First-principles data

compound  symmetry  case  functional  remark  energy of substitution [eV]
Al$_4$TaTi  I$\bar{4}$m2  Sn-for-Al substitution (Sn$_{\mathrm{Al}}$) (next to 8 Al and 4 Ti), 1/16 substitution  r²SCAN+SOC  doubtful: it includes the strain energy of another functional's geometry  1.09
alpha-SrSiO$_3$  -  H-for-O substitution (H$_{\mathrm{O}}$) (site 4 of 5), 1/18 substitution  HSE06 hybrid DFT  doubtful: it includes the strain energy of another functional's geometry  7.31
C15 Cr$_2$Ti  -  vanadium-for-Cr substitution, 1/16 substitution  BLYP  doubtful: it includes the strain energy of another functional's geometry  0.11
Zr$_3$GeO$_8$  I$\bar{4}$2m  Na-for-Zr substitution (Na$_{\mathrm{Zr}}$) (8-fold site), 1/6 substitution  DFT (PBEsol)  -  11.83
V6WSi  Pm-3  Hf substituting for V, 1 in 24  PET-MAD-S 1.6 (machine-learned potential)  -  0.55
GaVO4  Cmcm  Nb substituting for V, 1 in 6  r2SCAN meta-GGA  doubtful: two programs disagree under PBEsol  -0.46
Ni$_2$HfSi$_2$  I4/mmm  Mn-for-Ni substitution (Mn$_{\mathrm{Ni}}$), 1/10 substitution  DFT-LDA  doubtful: it includes the strain energy of another functional's geometry  0.79
Mo$_3$Ta$_3$CN$_3$  P4mm  vanadium-for-Mo substitution (next to 2 N), 1/12 substitution  r²SCAN+SOC  doubtful: it includes the strain energy of another functional's geometry  -0.37